Computed values

PBEsol predicts that AlCuNi in P3m1 has a ρλ figure of merit for c-axis transport of 8.103 10⁻¹⁶ Ω m².
PBE predicts that Ge2LaRu2 in I4/mmm has a ρλ figure of merit for c-axis transport of 9.938 10⁻¹⁶ Ω m².
PBE gives Fe2Ge2La in I4/mmm a ρλ figure of merit for c-axis transport of 9.254 10⁻¹⁶ Ω m².
PBE gives L10 AuPd a ρλ figure of merit for c-axis transport of 12.73 10⁻¹⁶ Ω m², a ν (Hill average) of 0.381, a longitudinal wave speed cL in a polycrystal of 3.698 km s⁻¹, a speed of sound (shear waves, polycrystal) of 1.620 km s⁻¹ and a ΘD (elastic) of 213.7 K.
PBE predicts that hcp Ru in P63/mmc has a ρλ figure of merit for c-axis transport of 3.791 10⁻¹⁶ Ω m².
PBEsol predicts that LaNi2B2C in I4/mmm has a ρλ figure of merit for c-axis transport of 18.84 10⁻¹⁶ Ω m².
PBE+D3(BJ) predicts that PtSe4Zr in P-3m1 has a ρλ figure of merit for c-axis transport of 105.8 10⁻¹⁶ Ω m².
PBEsol predicts that AgAuCu2Sn2 in I4mm has a ρλ figure of merit for c-axis transport of 15.73 10⁻¹⁶ Ω m².
PBEsol gives Al3Pt2 in P-3m1 a ρλ figure of merit for c-axis transport of 27.90 10⁻¹⁶ Ω m².
PBE gives CuPdSn in I4/mmm a ρλ figure of merit for c-axis transport of 16.92 10⁻¹⁶ Ω m².
vdW-DF-cx gives 1T-platinum ditelluride a ρλ figure of merit for c-axis transport of 16.98 10⁻¹⁶ Ω m².
LAK gives rhombohedral antimony in R-3m (remark: doubtful: the k-mesh, or the interpolation on it, may be too coarse) a ρλ figure of merit for c-axis transport of 136.2 10⁻¹⁶ Ω m².